reaction W(cyclo[CCHCHCHCHCH])* → W* + cyclo[CCHCHCHCHCH]* on Si-terminated tetragonal WSi2(112)
functional: r²SCAN+rVV10//rev-vdW-DF2
remark: the same calculation in rev-vdW-DF2 missed its lab check; only an estimate, as no saddle converged
activation barrier relative to the adsorbed reactant: 2.16 eV

pseudomorphic Ni on Pt(111)
functional: rev-vdW-DF2
remark: the same calculation in r2SCAN+rVV10 missed its lab check on wetting; the program warned about an electronic state
monolayer binding energy per adatom, relative to atoms in vacuum, for the first ML (> 0 if bound): 4.57 eV

adsorbed iodine atom on Si-terminated TiSi₂(111) (C54 phase) in the presence of 15.4 preadsorbed Si atoms per nm², A = 1.36 nm²
functional: optB88-vdW//rev-vdW-DF2
remark: the same calculation in rev-vdW-DF2 missed its lab check on clean surfaces; the surface itself rearranges; the layer rearranges into a lower form than its reference; the layer is metastable
adsorption energy E_ads (negative = bound): -2.84 eV
adsorption energy penalty vs. the clean surface (positive = weaker binding): -0.40 eV

(121) twin interface in NiSi (MnP type)
functional: DFT-r2SCAN
distance from the center of the largest interstitial hole to the nearest nucleus: 2.08 Å

gaseous Fe(CO)4(NCMe)⁺, cation of: (acetonitrile)tetracarbonyliron
functional: ωB97M-V//ωB97X-D3(BJ)
2S+1 (ground state): 2

2H-tungsten diselenide in P6₃/mmc, Ba replacing W (Ba_W), growth conditions chosen to minimise the dopant's formation energy, chemical potentials of -4.64 eV (Ba) and -1.56 eV (W) referenced to the elements
functional: r²SCAN+rVV10 with HSE06 band edges
remark: not checked against measurements
formation energy (charge +1, Fermi level at VBM): 7.78 eV
formation energy (charge -1, Fermi level at VBM): 8.29 eV
formation energy (charge -2, Fermi level at VBM): 9.30 eV
formation energy (charge -3, Fermi level at VBM): 10.81 eV
formation energy (charge -4, Fermi level at VBM): 12.61 eV
formation energy ΔEf with the Fermi level at the center of the bandgap: 7.54 eV

Si(001)-2×1 surface without adsorbates, band of the rock of SiH2 bonded to Si (mixed with the wag of SiH2 bonded to Si; one mode per cell) at the reacting site after the step Si2H6(g) → Si2H5* + H* (at the two atoms of one dimer (bare Si and bare Ge)), simulation cell of 2.4 nm²
functional: DFT-PBEsol
remark: not checked against measurements; the product may have lower forms; rough, from few k-points
in-plane IR intensity per cell (x + y): 59 km/mol

Ta-substituted 2H-WS₂ (P63/mmc, 12.5% of the W sublattice, 2.3×10²¹ dopants/cm³), non-SOC calculation, bulk layered phase, ordered array of charge-neutral dopants, undoped lattice constants from r2SCAN+rVV10
functional: TASK on r²SCAN+rVV10 geometries
remark: not checked against measurements
EV − EF (undoped host with the same number of holes in jellium): 0.757 eV